| compound | space group | functional | remark | result |
|---|---|---|---|---|
| NV⁻ in 3C-SiC with side Sn at (+0.8, +0.8, 0)% strain | - | VASP (PBE) | - | zero-field splitting D 1695 MHz; isotropic hyperfine coupling of ¹³C at C1 65.4 MHz; dipolar part b of the ¹³C hyperfine tensor at C1 18.9 MHz |
| tetragonal CaIF | #129 | r2SCAN meta-GGA | - | mean atomic volume 25.0 Å³ per atom |
| rhombohedral Fe2Co3Al5 | #166 | r2SCAN meta-GGA | the magnetic order is undecided | max. atomic moment 0.64 μ_B; saturation magnetization 0.04 T; absolute DOS spin polarization at EF 31 % |
| GaAs doped with germanium to a concentration of 1.2×10¹⁴ cm⁻³ at a strain of +0.44% | - | VASP (r2SCAN) | the next with an even envelope | energy gap to the next level 17.9 meV |
| trigonal NaSrTbCl6 | #143 | r2SCAN meta-GGA | - | mass density 3.79 g cm⁻³; energy above the convex hull of competing phases 14 meV per atom |
| hexagonal Re47In | #189 | r2SCAN meta-GGA | - | heat of formation 0.03 eV/atom |
| triclinic BaNbF6 | #2 | r2SCAN meta-GGA | - | heat of formation -3.67 eV/atom |
| NbC/AlN/GaN heterostructure under −2.4% strain with an 11-monolayer barrier and In in channel monolayer 4 | - | Our DFT code (LDA) | planes in order from the GaN | 2DEG sheet density 18.2 10¹²/cm²; avg. barrier height 2.28 eV; buckling of the flattest nitride plane 0.59 Å; two-dimensional electron gas (2DEG) depth 7.81 Å; energy splitting between quantized subbands 1.20 eV |